Simulation summary

formula; symmetry; functional; result
MgBe2(CN2)3; No. 165; r2SCAN; "density 1.97 g/cm³; energy above competing phases 135 meV/atom; cohesive energy 5.58 eV/atom"
LiCuO2; Fd-3m; r2SCAN+U; "density 4.98 g/cm³; energy above competing phases 12 meV/atom"
Nb2Cr4C3; No. 51; r2SCAN; "density 6.73 g/cm³; energy above competing phases 69 meV/atom; cohesive energy 5.74 eV/atom; states at Fermi level 0.18 per eV per atom"
FeCo4; No. 87; r2SCAN; "density 8.70 g/cm³; energy above competing phases 7 meV/atom; cohesive energy 4.80 eV/atom; states at Fermi level 0.73 per eV per atom"
Cu2RuO6; No. 10; r2SCAN; "density 5.07 g/cm³; energy above competing phases 214 meV/atom; cohesive energy 4.01 eV/atom; states at Fermi level 0.26 per eV per atom"
CoMnSe3; No. 12; r2SCAN+rVV10; "density 6.33 g/cm³; energy above competing phases 72 meV/atom; cohesive energy 3.83 eV/atom; states at Fermi level 0.29 per eV per atom"
LaSc3O6; P21/c; r2SCAN; density 4.77 g/cm³
CuReN2; No. 194; r2SCAN; "density 10.80 g/cm³; energy above competing phases -127 meV/atom; cohesive energy 5.42 eV/atom"